Simulation summary

crystal & case & functional & remark & result \\
\hline
interstitial O near the interface of amorphous HfO2 on amorphous Al2O3 & 1.5 Å into the amorphous Al2O3 from interface 1, bonded to 2 O at charge +2, bonded to 2 Al + 1 Hf at charge -2 & r²SCAN & one site in one model; not converged with the cell's size; the same calculation in HSE06 missed its lab check & defect level (0/-2) above E$_{V}$ of a-HfO$_{2}$ 1.15 eV \\
near-interfacial V_O defect containing 2 added H atoms, a-HfO$_{2}$ on a-SiO$_{2}$ & 1.5 Å into the a-SiO$_{2}$ from interface 1 & HISS & one site in one model; includes a wider rearrangement of the stack; the same calculation in HSE06 missed its lab check & defect level (+2/0) above E$_{V}$ of a-HfO$_{2}$ 3.78 eV \\